{"formula": "rhombohedral KB2F7", "sg": "R-3", "xc": "r²SCAN", "volume [Å3/atom]": 13.3}